Simulation summary

Formula	Symmetry	System	Theory	Remark	Result	lab value
Ag2BeSnS4	I-42m	-	HSE	-	net moment 0.00 μB per atom	-
Zn2Al3CrO8	R-3m	neutral missing oxygen atom (v_{O}), O-rich limit	r²SCAN	-	defect formation energy 5.84 eV	-
CuSbSe	Pnma	(011) surface	r²SCAN	-	surface energy 0.38 J/m²	-
LaY15Mo16O48	Cm	-	r2SCAN+U	-	bulk modulus 185 GPa	-
Mg2Cd3TeS4	I-4m2	-	r2SCAN+rVV10	-	calculated band gap 1.34 eV	-
Gd2NCl3	P-1	-	r²SCAN	-	volume 24.0 Å³ per atom	-
PbLaO2Cl	I4mm	-	r2SCAN+rVV10	with spin-orbit coupling	energy above competing phases 41 meV/atom	-
LaNi3Zn2 (10-10)	P6/mmm	-	r²SCAN	-	adsorption energy of whole H2S in r2SCAN -1.02 eV	-
Ti3IrN (101)	Imma	-	r²SCAN	-	surface energy 2.45 J/m²	-
Bi2SnS4	R-3m	-	HSE	-	calculated band gap 1.03 eV	Bi2SnS4 (hexagonal): band gap = 0.54 eV
MgCuAg2	I4/mmm	-	r²SCAN	-	volume 16.0 Å³ per atom	-
MgIn7Si4F24	P-43m	-	PBE0	-	net moment 0.00 μB per atom	-